formula, symmetry, method, remark, result
Cs2Zn2SnTe4, C2/m, DFT (PBEsol), -, hole conductivity effective mass (directional harmonic mean) 0.733 m₀; modulus of rigidity (Hill average) 13.64 GPa; Young's modulus (Voigt–Reuss–Hill average) 34.17 GPa; polycrystalline Poisson's ratio ν (Hill average) 0.252; longitudinal wave velocity of the polycrystalline aggregate 2.745 km/s
Hg2As3P, Pc, HSE06 hybrid DFT, doubtful, hole conductivity effective mass (directional harmonic mean) 0.503 m₀